Calculated properties

CdHgTe2 (P-4m2) by CHGNet 0.3.0 (machine-learned potential) -> V/N 36.7 Å3/atom